Simulation summary

r²SCAN predicts that Sc<sub>2</sub>SbP (space group P6<sub>3</sub>/mmc) has a minimum scandium–phosphorus bond distance d<sub>min</sub> of 2.69 Å and a minimum scandium–antimony bond distance d<sub>min</sub> of 2.93 Å.
r2SCAN+rVV10 predicts that Tl<sub>2</sub>Tb<sub>2</sub>HfS<sub>6</sub> (space group C2/m) has a V/N of 26.7 A^3/atom.
r2SCAN+rVV10 gives C<sub>5</sub>H<sub>5</sub>CoN<sub>7</sub>O<sub>2</sub> (space group P2<sub>1</sub>/c) a mean Bader basin volume V<sub>Bader</sub> of Co of 9.8 Å³, a mean Bader basin volume V<sub>Bader</sub> of C of 9.4 Å³, a mean Bader basin volume V<sub>Bader</sub> of O of 16.5 Å³, a mean Bader basin volume V<sub>Bader</sub> of N of 12.6 Å³ and a mean Bader basin volume V<sub>Bader</sub> of H of 4.2 Å³.
r²SCAN gives Ca<sub>3</sub>AuO (space group Pm-3m) a Fermi-level DOS including spin-orbit effects of 0.36 per eV per atom.
r²SCAN gives Sc<sub>2</sub>As (space group P-62m) an unscreened free-electron (Drude) plasma energy of 1.76 eV, a minimum unscreened plasma energy over polarizations of 1.32 eV, a lowest plasmon frequency of 9.57 eV, a localized surface plasmon resonance quality factor −ε<sub>1</sub>/ε<sub>2</sub> at 633 nm of 0.08, a percentage of solar radiation absorbed by an opaque slab of 54 % and a T<sub>lum</sub> (film thickness 10 nm) of 42 %.
r²SCAN gives Mg<sub>6</sub>Pd<sub>2</sub>Au (space group P-3m1) a CIELAB lightness L* of 88, a CIELAB a* of 1, a CIELAB b* of 4 and a C*<sub>ab</sub> of 4.
r²SCAN gives AcAgOS (space group P4/nmm) a mean Bader charge on silver atoms of 0.31 e, a mean Bader charge on actinium atoms of 2.20 e, a mean Bader charge on oxygen atoms of -1.44 e and a mean Bader charge on sulfur atoms of -1.07 e.
r2SCAN+rVV10 predicts that the 99Ru Mössbauer spectrum of RuBi4Br2 (space group C2/m) has a Ru Mössbauer shift δ (w.r.t. Ru metal) of -0.55 mm/s, a Ru Mössbauer quadrupole coupling constant e²qQ of -0.26 mm/s, an EFG tensor eigenvalue V<sub>zz</sub> for Ru of -3.37 ×10²¹ V/m² and a η of the EFG at Ru of 0.53.
r2SCAN+rVV10 predicts that CuAu-ordered CuAlSe<sub>2</sub> (space group P-4m2) has a 3d-projected electron count per Cu site in the occupied bands of 9.7, a centre of gravity of the occupied Cu 3d states with respect to the top of the valence band of -2.44 eV, a 3p-projected electron count per Al site in the occupied bands of 1.8, a 4p-projected electron count per Se site in the occupied bands of 4.6 and a centre of gravity of the occupied Se 4p states with respect to the top of the valence band of -3.49 eV.
r2SCAN+rVV10 gives K<sub>3</sub>Pm<sub>3</sub>ZrS<sub>8</sub> (space group R-3m) an energy separation between the two highest valence bands of 0.00 eV.
r²SCAN predicts that MgAgSb (space group F-43m) has a minimum silver–antimony bond distance d<sub>min</sub> of 2.88 Å and a minimum magnesium–antimony bond distance d<sub>min</sub> of 2.88 Å.
r²SCAN predicts that Ca<sub>3</sub>In<sub>3</sub>Ga<sub>8</sub> (space group Immm) has a partial DOS of Ca 3d states at E<sub>F</sub> per eV and Ca atom of 0.27, a partial DOS of In 5s states at E<sub>F</sub> per eV and In atom of 0.11, a partial DOS of In 5p states at E<sub>F</sub> per eV and In atom of 0.24, a partial DOS of Ga 4s states at E<sub>F</sub> per eV and Ga atom of 0.055 and a partial DOS of Ga 4p states at E<sub>F</sub> per eV and Ga atom of 0.22.